Simulation summary

clean tungsten (110) surface, HfCl4 adsorbed on a full inhibitor layer of butanethiol (bound by BuSH → C4H9S* + ½ H2; 6.1 per nm²), less one molecule per cell,, 1.48 nm² periodic slab, gas held at 10 Pa by transition-state theory on r²SCAN+rVV10 (remark: not checked against measurements; the reference layer relaxed to a lower form; with estimated vibrations) -> log10 of the equilibrium site occupancy (fraction of sites) by the intact molecule at 250 °C, neglecting reactions -9.2
bare Cu(111), reaction [C7H5O2]* + HfCl4 → Cl* + [C7H5O2]HfCl3* at a full inhibitor layer of benzoic acid (bound by PhCOOH → C7H5O2* + ½ H2; 5.4 per nm²), less one molecule per cell,, 1.48 nm² cell by optB88-vdW//r²SCAN+rVV10 (remark: not checked against measurements) -> ΔE_r for forming the adsorbed products from the non-interacting reactants -0.90 eV
OH-terminated α-cristobalite SiO₂(101) (single silanols, 4.9 OH/nm²), reaction O-H* + MoCl5 → O-MoCl4* + HCl at a full inhibitor layer of (dimethylamino)trimethylsilane (bound by SiMe3(NMe2) + H* → SiC3H9* + C2H7N; 2.5 per nm²), 1.63 nm² periodic slab, gas held at 10 Pa by transition-state theory on r²SCAN+rVV10 (remark: not checked against measurements; with estimated vibrations) -> Arrhenius parameter E_a for the rate constant from the adsorbed state at 400 °C 1.66 eV, log10 of the first-order pre-exponential factor for reaction of the adsorbed species in s⁻¹ at 400 °C 10.7, log10 of the first-order rate constant for reaction of the adsorbed species, in s⁻¹, at 400 °C -1.7, log10 of the rate constant of the reverse reaction in s⁻¹ at 400 °C 8.8, log10 of the reactive sticking probability at 400 °C -15.7
amorphous MoO3 with 4.1 OH per nm² (a model of molybdenum's native oxide), carrying the product of Mo(MeCp)(CO)2(NO) → Mo(MeCp)(CO)(NO)* + CO, reaction Mo(MeCp)(CO)(NO)* + H2 → MoH(MeCp)(CO)(NO)* + H* (with that H on an atom that held the fragment, with further changes of bonds), surface cell area 1.46 nm² by HSE06-D3(BJ)//r²SCAN+rVV10 (remark: not checked against measurements; a spin crossing wasn't calculated; its electronic state is in doubt; one patch of a glass that a learned potential made; the precursor's own reaction is doubtful) -> ΔE‡ (from the adsorbed state) 1.03 eV, transition-state energy referenced to the reactants at infinite separation 0.92 eV